First-principles data

CuSO4 [P-42c], neutral Cu vacancy, 24-atom cell / HSE12 / total magnetization of the cell: 5 Bohr magnetons / largest local magnetic moment (spin contribution): 1.032 Bohr magnetons